SrCo2Ga5 (space group Immm) was studied in DFT (r2SCAN), where its incompressibility equals 64 GPa.

Within r2SCAN+rVV10, BaTeCl (space group Cmce) is found to have a D_calc of 4.67 g/cm^3, an energy relative to competing phases of 13 meV/atom and a crystal binding energy relative to isolated atoms of 4.23 eV/atom.

Within hybrid DFT (HSE06), Zn6BiIO12 (space group R-3) is found to have a calculated smallest valence-to-conduction band separation at the same k-point of 2.71 eV and a bandgap calculated with spin–orbit coupling (SOC) of 2.58 eV.

Within HSE06, as a correction to r2SCAN+rVV10, the (100) NbCa4Li10NaSi4S20 surface (space group I222) is found to have a HSE06 ionization potential of the most stable surface of 7.05 eV and an electron affinity χ calculated with HSE06 of 4.49 eV.